compound  space group  case  functional  remark  result  measured
InGaZnO₄ in a low-density amorphous state at 5.53 g/cm³  -  O atom (bonded to 1 Ga and 2 Zn; 3.51 Å from the defect) at interstitial H (charge +1; as a hydroxyl; nearest metals Ga at 2.3 Å, Zn at 2.6 Å, Zn at 2.9 Å, Zn at 3.6 Å and Zn at 3.6 Å)  DFT-r2SCAN  not checked against measurements; a learned potential made the glass; includes a lasting rearrangement of the glass; without the cell's charged background, about 0.2 eV higher per unit of positive charge; with the core hole its sign may differ  O 1s binding energy shift without final-state effects, relative to the O average in the defect-free film -0.33 eV; O 1s binding energy shift in the initial-state approximation, relative to the same atom without the defect 0.28 eV  -
Si₂N₂O (amorphous, surface groups per nm²: 1.7 NH₂, 3.4 OH, 3.4 NH)  -  etch step (*NH)2(*O)Si(OH) + HF(g) → (*NH)(*O)SiF(OH) + *NH2 (HF breaking the Si-N back bond), at the Si atom initially bonded to two O (1.62, 1.66 Å) and two N (1.70, 1.73 Å), 1.73 Å bond cleaved, 1.18 nm² surface cell  r²SCAN+rVV10  its edge-sharing tetrahedra may be unusually reactive; one patch of a glass that a learned potential made; one site of one small amorphous model; the surface is metastable, as it has a lower form  shift in the cell's outward dipole moment in the adsorbed-product state, referenced to the surface before the step 0.24 e Å  -
aqueous [Si(C2H2O3)(OH)2(H2O)]  -  trigonal bipyramidal, singlet, ligand bound by 1 alcohol O and 1 carboxyl O; ligand, in any protonation state: glycolate  ωB97M-V/SMD//B3LYP-D4 with 12 explicit outer waters  -  total IAO charge of the explicit outer hydration shell 0.15 e  -
a-SiO₂ slab with 4.1 surface OH per nm²  -  reaction [C2F3O2]* + Ru(EtCp)2 → EtCp* + [C2F3O2]Ru(EtCp) (Ru(EtCp)2 = bis(ethylcyclopentadienyl)ruthenium) at a full inhibitor layer of CF3COOH (bound by CF3COOH + OH* → C2O2F3* + H2O; 3.4 per nm²), at a gas pressure of 10 Pa, in a 1.45 nm² simulation cell  transition-state theory on ωB97M-V//r²SCAN+rVV10  not checked against measurements; from a constrained structure, not a true saddle; one patch of a glass that a learned potential made; the slab has a lower form; with estimated vibrations  decadic logarithm of the reverse reaction rate constant, k in s⁻¹, at 250 °C 6.8; decadic logarithm of the reaction probability per incident molecule at 250 °C -35.3  -
anatase TiO2 with 1 Ce for Ti in 8 formula units  -  stress-free, space group Cmm2, the ideal anatase cell's axes a ≤ b, single domain at 0 K and fixed strain  r²SCAN+rVV10 with PBEsol's Born charges and ε∞  this method missed its lab check; functionals give different space groups; the cell is polar, so this may be a frozen ferroelectric's response  dielectric constant along a between fields of ±1 MV/cm 86.9; electric-field-induced polarisation in the a direction at 1 MV/cm 7.61 μC/cm2; dielectric energy density under a field of 1 MV/cm applied along a 2.93 J/cm³  -
amorphous Si3N4  -  reaction Si-N + H2S → Si-SH + H-N of one molecule with one Si-N bond, at one 1.74 Å bond picked as typical, with the attacked Si bonded to 4 N, and the leaving N to 3 Si at angles of 109° and 130° to the bond, in the product  r²SCAN+rVV10  a learned potential made the glass; other bonds change too; the attacked bond doesn't fully break  net Bader charge of the silicon atom under attack 3.02 e; leaving N Bader charge -2.06 e; Bader charge on the S atom of the molecule -0.76 e; Bader charge q(H) of the transferred atom 0.47 e  -
4H-SiC  -  S-on-C substitution (SC), lowest-energy configuration for each charge state  DD-r²SCAN  not checked against measurements  (2+/1+) double donor level above the valence band 2.62 eV; pressure coefficient of the (+2/+1) charge transition level with respect to the valence band edge 4 meV/GPa; pressure coefficient of the depth of the (+2/+1) charge transition level below the conduction band edge -1 meV/GPa  -
P4mm PbTiO₃(001) ferroelectric capacitor with SrO-terminated SrRuO₃(001) top and bottom electrodes in short circuit  -  17 cation planes thick, ending in TiO2, cubic perovskite SrRuO3 strained to fit the film, abrupt single-domain model, with Zr in place of all the outermost cations at its top interface  r²SCAN+rVV10  not checked against measurements  excess energy of the P↑ state over the P↓ state 0.42 J m-2  -
freestanding (010)-oriented monoclinic HfO₂ (P21/c) thin film with a thickness of 6 cation layers  -  2 H₂O(ads) per side per cell, cell area 26 Å²  HSE06 on r²SCAN+rVV10 geometries  not checked against measurements; sensitive to the arrangement of H; the k-mesh can miss a band edge  average bulk-based EA of the two surfaces 1.04 eV  -
fluorite-type CoSi₂  Fm3̄m  O interstitial defect (Oᵢ), minimum-energy geometry along the jump path  RPBE  not checked against measurements  lowest eigenvalue of the elastic dipole tensor (positive for lattice expansion) 7.6 eV; second-largest principal component of the elastic dipole tensor (positive if the defect expands the lattice) 12.2 eV; highest principal component of the elastic dipole tensor, P_max (positive for expansion of the host) 16.1 eV  -
the aqueous cleavage of the Si-H bond of Si(GeH3)(OH)2-H (a cluster model of SiGe) by water  -  3 further explicit waters, in pure water, associative path  ωB97M-V/C-PCM//B3LYP-D4  this method missed its lab check; in ωB97M-V/SMD it lies below a neighboring minimum, so is no barrier from that side  ΔG_TS1 vs. isolated reactants (Si–O bond making plus 2 H transfers, T = 25 °C) 87.2 kJ mol⁻¹  -
gas-phase reaction H2O + SiF(OSiH3)3 → HF + Si(OH)(OSiH3)3  -  second reactant: a molecular model of a fluoride; surface modeled: silica  r²SCAN-D4//ωB97X-D3(BJ)  not checked against measurements  enthalpy of reaction at 298 K 40.6 kJ mol⁻¹  -
Sr₅Ti₄O₁₃ in the Ruddlesden-Popper structure  -  stress-free, space group Ccce  r²SCAN+rVV10  not checked against measurements  CN_eff(Ti) 6; maximum titanium offset with respect to its site in the ideal structure 0.05 Å; maximum oxygen offset with respect to its site in the ideal structure 0.10 Å  -
wurtzite ZnO  P6₃mc  O vacancy (VO), charge +1, spin 1/2, about C3v symmetry, nucleus: Zn with 3 O at 1.92 Å, 3.41 Å from the atom with the most spin  DFT-HSE06  this charge is never the stable one; the isotropic part lacks core polarization  a_iso(⁶⁷Zn) 39.2 MHz; b(⁶⁷Zn) (hyperfine convention A∥ = a + 2b) 4.71 MHz  -
the gas-phase ion-pair formation e⁻ + HfMe(OMe) → HfMe⁺ + OCH3⁻ + e⁻  -  -  B2GP-PLYP-D3(BJ)//ωB97X-D3(BJ)  not checked against measurements  0 K thermochemical limit for the reaction 10.16 eV  -
cubic Ta  Im3̄m  B on a lattice site (BTa)  DFT-r2SCAN  -  Ω_rel (supercell size: 216 sites) -8.5 Å³; d_min(defect–Ta) 2.51 Å; Δr(B), displacement of the defect atom from the site centre 0.61 Å; net atomic charge of the B defect atom from Bader analysis -1.24 e  -
zinc-blende SiGe  F4̄3m  vacancy–F defect pair (V_Ge–Fᵢ), an ordered alloy, charge -2, spin 1/2, about Cs symmetry, nucleus: Ge with 4 Si at 2.40 to 2.43 Å, 4.13 Å from the atom with the most spin, mean of 2 alike  DFT-HSE06  -  spin-up minus spin-down electron count in the atom's Voronoi cell 0.027 electrons; s-projected spin magnetization within the atom's PAW sphere 0.003 electrons; spin-up minus spin-down p occupation in the atom's PAW sphere 0.013 electrons; integrated d spin density inside the atomic PAW sphere 0.001 electrons  -
gaseous ZrCl3(acac)  -  name: (acetylacetonato)trichlorozirconium  r²SCAN-D4//ωB97X-D3(BJ)  not checked against measurements  vertical ionization potential 9.26 eV; adiabatic ionisation energy 8.98 eV; vertical electron affinity 1.36 eV; adiabatic electron affinity (AEA) 1.84 eV; vertical detachment energy (VDE) of the anion 2.28 eV  -
hexagonal VB₂  -  -  TASK  not checked against measurements  (ρ₀λ)_a, constant mean free path 8.17 ×10⁻¹⁶ Ω m²; product of bulk resistivity and electron mean free path for current along c, with constant mean free path 6.18 ×10⁻¹⁶ Ω m²; direction-averaged ρ₀λ product (constant mean free path approximation) 7.38 ×10⁻¹⁶ Ω m²  -
amorphous In-Ga-Zn oxide (In:Ga:Zn = 1:3:2)  -  O atom (bonded to 2 In, 1 Ga and 1 Zn; 3.73 Å from the defect) at interstitial H (charge +1; as a hydroxyl; nearest metals Ga at 2.5 Å, In at 2.6 Å, Zn at 2.7 Å, Ga at 2.9 Å and Ga at 3.3 Å)  DFT-r2SCAN  not checked against measurements; a learned potential made the glass; without the cell's charged background, about 0.2 eV higher per unit of positive charge; with the core hole its sign may differ  O 1s binding energy shift without final-state effects, relative to the O average in the defect-free film 0.63 eV; O 1s binding energy shift in the initial-state approximation, relative to the same atom without the defect 0.35 eV  -
Cu(111) with adsorbed HfCl₄ and no other surface species or termination layer  -  adsorbed without dissociation, 1.14/nm²  vdW-DF2  -  d_min(Hf_ads-Cu_surf) 2.98 Å  -
a-Al₂O₃ slab with 7.2 surface OH per nm²  -  reaction O-H* + Hf(NMe2)4 → O-Hf(NMe2)3* + HNMe2 (Hf(NMe2)4 = tetrakis(dimethylamido)hafnium) at a full inhibitor layer of bis(dimethylamino)dimethylsilane (bound by SiMe2(NMe2)2 + H* → SiC4H12N* + C2H7N; 1.8 per nm²), less one molecule per cell,, lateral cell area: 1.11 nm²  HSE06-D3(BJ)//r²SCAN+rVV10  not checked against measurements; one patch of a glass that a learned potential made; other bonds change too; the slab has a lower form  reaction energy to the adsorbed products, relative to the separated reactants -3.29 eV; overall energy change of reaction from isolated reactants to isolated products -1.77 eV  -
a-TiO₂ slab with 4.1 surface OH per nm²  -  reaction [C5H5N]H* + Ru(EtCp)2 → [C5H5N]Ru(EtCp)* + EtCpH (Ru(EtCp)2 = bis(ethylcyclopentadienyl)ruthenium) at a full inhibitor layer of pyridine (bound by pyridine + H* → C5H6N*; 1.4 per nm²), at a gas pressure of 10 Pa, in a 1.46 nm² simulation cell  transition-state theory on r²SCAN+rVV10  not checked against measurements; one patch of a glass that a learned potential made; the reference layer relaxed to a lower form; with estimated vibrations  lg(r_net / s⁻¹) per site, competing pathways excluded, T = 150 °C -21.4; lg(r_net / s⁻¹) per site, competing pathways excluded, T = 250 °C -17.7; lg(r_net / s⁻¹) per site, competing pathways excluded, T = 350 °C -15.1  -
the gas-phase dissociative electron attachment e⁻ + Ta(O)H2 → Ta(O)H⁻ + H  -  -  CCSD(T)//ωB97X-D3(BJ)  not checked against measurements; some of this molecule's thresholds have a large triples correction; spin-contaminated  0 K thermochemical limit for the reaction 1.81 eV  -
amorphous ternary oxide containing indium and zinc in a mole ratio of 1 to 3  -  Zn atom (bonded to 4 O; 3.35 Å from the defect) (the higher in coupling of 2 such) at an O vacancy holding one H (charge +1; as H on metal; the missing O was bonded to 4 Zn; nearest metals Zn at 1.7 Å, Zn at 2.0 Å, Zn at 2.4 Å, Zn at 2.6 Å and Zn at 3.4 Å)  HSE06 on r²SCAN geometries  such values missed their lab check; a learned potential made the glass; includes a lasting rearrangement of the glass  C_Q (e²qQ/h) of ⁶⁷Zn 19.2 MHz  -
addition reaction Nb((CH₃)₃CN)(N(CH₃)₂)3(g) + NH₃(g) → Nb((CH₃)₃CNH)(N(CH₃)₂)3(NH₂)(g)  -  -  transition-state theory with Eckart tunneling on PBE0-D3(BJ)//ωB97X-D3(BJ)  not checked against measurements; may be far slower at low pressure  log₁₀[k∞(100 °C)/(cm³ molec⁻¹ s⁻¹)] -22.8; log₁₀[k∞(200 °C)/(cm³ molec⁻¹ s⁻¹)] -21.0; log₁₀[k∞(300 °C)/(cm³ molec⁻¹ s⁻¹)] -19.6; log₁₀[k∞(400 °C)/(cm³ molec⁻¹ s⁻¹)] -18.6  -
gaseous SiCl3(OH)  -  name: trichloro(hydroxy)silane  ωB97X-D3(BJ)  -  Hirshfeld partial charge on silicon 0.40 e; lowest Cl Hirshfeld atomic charge -0.11 e; most positive stockholder (Hirshfeld) charge of any Cl atom -0.08 e; Hirshfeld charge on the hydroxyl group -0.11 e  -
amorphous TaN with one Ta atom replaced by W  -  averaged over the different sites  DFT-r2SCAN  not checked against measurements; a learned potential made the glass; some hops don't start from their lowest state; sites were chosen for an easy hop of the host's atom  migration barrier into a neighboring Ta vacancy 1.44 eV  -
the gas-phase dissociative electron attachment e⁻ + IrCl3(OH) → IrCl2(OH) + Cl⁻  -  -  B2GP-PLYP-D3(BJ)//ωB97X-D3(BJ)  not checked against measurements; a ground state's spin is unsure  0 K thermochemical limit for the reaction -1.18 eV  -
TaGa3  I4/mmm  -  DFT-r2SCAN  -  a 3.789 Å; lattice constant c 8.667 Å  a = 3.796, c = 8.704 Å (D022)
Si-I  -  N on a lattice site (NSi), charge state -1, N relaxed off-center  DFT-PBEsol  from a small supercell, whose images affect the defect strongly  interatomic distance from N to each of its 3 nearest Si among the neighbours of N and of its original site 1.84 Å; interatomic distance between N and the 4th nearest of the silicon atoms neighboring it or its starting position 3.01 Å  -
Na + Pd system (two neutral atoms in free space)  -  b = 0 trajectory on the lowest electronic state found, as a function of relative translational energy  scalar-relativistic LDA  not checked against measurements  turning-point distance for a collision energy of 1000 eV 0.4971 Å; turning-point distance for a collision energy of 3000 eV 0.3288 Å  -